Q: What does DFT-r2SCAN give for InAs (indium monoarsenide) (space group F$\bar{4}$3m) (pure shear stress on the (110) plane in the [001] direction)?
A: The length of the most stretched In–As bond at 17.5% shear strain is 2.747 Å, the length of the most stretched In–As bond at 21% shear strain is 2.771 Å, the length of the most stretched In–As bond at 24.5% shear strain is 2.794 Å, the length of the most stretched In–As bond at 26.2% shear strain is 2.803 Å, the length of the most stretched In–As bond at 27.1% shear strain is 2.807 Å and the length of the most stretched In–As bond at 28% shear strain is 2.801 Å.